DFT (PBEsol) predicts that rhombohedral RuCo6(10-11) [R-3] (4.1 Å thick) has a net magnetization of 1.5 Bohr magnetons per atom.
r2SCAN meta-GGA predicts that trigonal LiTiTe2 [P-3m1] has a net magnetization of 0.2 Bohr magnetons per atom.